Computed values

When CrB-type VB [Cmcm] is calculated with r²SCAN, the middle principal plasma frequency normalised by the highest is 0.99, the solar absorptance of a flat surface is 43 %, the visible light transmittance of a film 10 nm thick is 26 %, the plasmonic quality factor −ε1/ε2 at 633 nm is 0.00, the reflectivity at 633 nm is 54 % and the reflectance contrast between polarisations at 633 nm is 6 points.

When Mn1 Ni6 Zn1 [P4/mmm] is calculated with r²SCAN, the product of bulk resistivity and electron mean free path is 9.4 10⁻¹⁶ Ω m², the ρ0λ along the optimal transport axis is 8.7 10⁻¹⁶ Ω m², the ρ0λ along the worst transport axis is 9.8 10⁻¹⁶ Ω m² and the current spin polarization P (majority minus minority) is 59 %.

When Ni6 Y3 Zn5 [Immm] is calculated with r²SCAN, the bulk modulus B0 is 109 GPa.

We ran r²SCAN on Ni7 Pt1 Si8(010) surface [P1̄] (no spin) and found that its surface energy σ is 1.86 J/m².

When Mn3CoSi [P213] is calculated with r²SCAN (remark: the magnetic order is undecided), the magnetization M is 0.68 Bohr magnetons per atom.

When chalcopyrite ZnSiAs2 [I-42d] is calculated with derived from AMSET without the carriers' screening of phonons (r2SCAN's bands fitted to HSE06's, with spin-orbit coupling), and from the phonons' Boltzmann equation (r2SCAN+rVV10), the n-type zT_max at 600 K with κ_lat extrapolated from 300 K is 0.31.

When Bi2 O1 Se2 [C2/m] is calculated with r2SCAN's bands fitted to HSE06's (with spin-orbit coupling), the E_CBM − E_VBM of the bands used (HSE06+SOC) is 1.11 eV.

When Sc5 Te4(310) surface [I4/m] is calculated with r2SCAN+rVV10, the work function is 3.19 eV.

When ZnIn2Se4 [I-4] is calculated with HSE06, the computed lowest direct bandgap is 1.96 eV, the computed band gap including spin-orbit coupling is 1.82 eV, the density ρ is 5.22 g/cc and the signed distance to the hull of all other phases (positive above) is -19 meV/atom. Experimentally, ZnIn2Se4 (I-4) has a smallest direct gap of 1.82 eV (thiogallate, 300 K, optical), a band gap of 1.82 eV (defect chalcopyrite, photoelectric) and a density of 5.44 g/cm³ (defect chalcopyrite).

When Ba5Nb2O10 [Cmc21] is calculated with r2SCANh, the computed VBM–CBM gap is 4.01 eV.

When Se5 Zr1 [Cmcm] is calculated with optB86b-vdW, the cell volume per atom is 26.2 Å^3/atom.

We ran r²SCAN on Ba3 O9 Sc2 W1 [P3̄m1] and found that its bulk modulus B0 is 143 GPa.